With PBEsol, we obtain for a (11-20) slab of Ca1 Cu3 (space group R-3m) (film 6.2 angstroms in thickness) (remark: doubtful) a density of electronic states g(E) within roughly 0.2 eV on either side of the Fermi level of 0.383 states/eV per atom.